CdBiSeS in R3m by mBEEF -> heat of formation -0.2 eV atom⁻¹
hexagonal Zr6GaSi in P-6m2 by GGA-PBEsol -> heat of formation -0.4 eV atom⁻¹
LaNiRuGe2 in P4/nmm by r2SCAN-L (remark: doubtful: it includes the strain energy of another functional's geometry) -> heat of formation -0.7 eV atom⁻¹
orthorhombic ScCuAlSn in Pmmm by r²SCAN -> heat of formation -0.4 eV atom⁻¹
tetragonal Sc4In2GaN7 in I4mm by r²SCAN -> heat of formation -1.2 eV atom⁻¹
orthorhombic ordered Zr0.75Ti0.25Se2 in Cmmm by BEEF-vdW -> heat of formation -1.1 eV atom⁻¹
tetragonal Au5Zn4Ge in P4/mmm by vdW-DF3-opt2 (remark: doubtful: it includes the strain energy of another functional's geometry) -> heat of formation -0.1 eV atom⁻¹
rhombohedral Ca2Co3Cd in R-3m by GGA-PBEsol -> heat of formation 0.1 eV atom⁻¹
orthorhombic Mg5OSe4 in Immm by GGA-PBEsol -> heat of formation -1.4 eV atom⁻¹
triclinic SrSbS4 in P-1 by GGA-PBEsol -> heat of formation -0.8 eV atom⁻¹
BaSi2 in P6/mmm by SCAN (remark: doubtful: it includes the strain energy of another functional's geometry) -> heat of formation -0.3 eV atom⁻¹ [observed: BaSi2 (Pnma): formation enthalpy -36.6 kcal/mol (298 K)]
trigonal NbMoS4 in P-3m1 by PET-OMat-S (machine-learned potential) (remark: doubtful: it includes the strain energy of another functional's geometry) -> heat of formation -0.9 eV atom⁻¹
tetragonal PbCdTeSe in P4/mmm by HSE (remark: doubtful: it includes the strain energy of another functional's geometry) -> heat of formation -0.4 eV atom⁻¹
rhombohedral Ti2CoAl3 in R-3m by SevenNet-l3i5 (machine-learned potential) -> heat of formation -0.5 eV atom⁻¹
monoclinic Al5P2As2Sb in C2 by LDA (remark: doubtful: it includes the strain energy of another functional's geometry) -> heat of formation -0.5 eV atom⁻¹
hexagonal SrAgIn in P-62m by r²SCAN -> heat of formation -0.4 eV atom⁻¹
orthorhombic NbMoTi2O8 in C222 by LAK (remark: doubtful: it includes the strain energy of another functional's geometry) -> heat of formation -2.9 eV atom⁻¹
tetragonal Cr3C2 in P4/mbm by GGA-PBEsol (remark: doubtful: the cell's symmetry or starting geometry may have kept it from a lower structure) -> heat of formation 0.1 eV atom⁻¹ [observed: Cr3C2 (Pnma): formation enthalpy -85.4 kJ/mol (298 K)]
SrGe2P2 in R-3m by BEEF-vdW (remark: doubtful: it includes the strain energy of another functional's geometry) -> heat of formation -0.4 eV atom⁻¹
orthorhombic Hf3ZrAs4O2 in Amm2 by GGA-PBEsol -> heat of formation -1.4 eV atom⁻¹
orthorhombic V2Al in Cmcm by PET-MAD-S 1.6 (machine-learned potential) -> heat of formation -0.2 eV atom⁻¹
rhombohedral Y2O3 in R-3c by GGA-PBEsol -> heat of formation -3.7 eV atom⁻¹ [observed: Y2O3 (cubic, Ia-3): formation enthalpy -455.4 kcal/mol, or -3.95 eV/atom (298 K)]
MgMnAu2 in Fm-3m by HSE (remark: doubtful: it includes the strain energy of another functional's geometry) -> heat of formation -0.5 eV atom⁻¹
monoclinic Ca2CdO3 in C2/c by GGA-PBEsol -> heat of formation -2.4 eV atom⁻¹